SrZnCl4 (space group I41/a) was studied in r2SCAN, where its crystallographic density Dx equals 3.21 g/cm³, its formation energy with respect to competing phases equals -7 meV atom⁻¹ and its E_coh per atom equals 3.53 eV/atom.